First-principles data

1. BeMgMn2Te4 (Cm), +1.5% uniaxial strain along [010]: r²SCAN50 net magnetization 0.0 μB/atom
2. Co3FeHf2 (P63/mmc): PBEsol V/N 13 Å3/atom
3. C7H3F2As (P21/m): r²SCAN+D3(BJ) V/N 13 Å3/atom
4. C2TaTi3Tl2 (P3m1): PBEsol V/N 15 Å3/atom